Calculated properties

| Formula | Space group | Case | Theory | Result |
|---|---|---|---|---|
| C₆H₂Cl₂O₄ | P2₁/c | -2% biaxial strain in the (001) plane | r2SCAN+D3(BJ) | theoretical bandgap 1.1 eV |
| K₂UF₆ (potassium hexafluorouranate(IV)) | P6̄2m | - | LDA | maximum local spin moment 1.840 μB |
| TaW₇ | C2/m | -1.6% uniaxial strain along [100] | EAM (force field) | E_strained − E_unstrained 5.234 meV per atom; tension-positive uniaxial stress -6.646 GPa |
| Ag₂Cu₅ | R3̄m | - | GGA-PBEsol | compression modulus 147 GPa |